Calculated properties

HfTiBi (Pnma) / rev-vdW-DF2 (remark: doubtful: it includes the strain energy of another functional's geometry) / energy of formation -0.11 eV/atom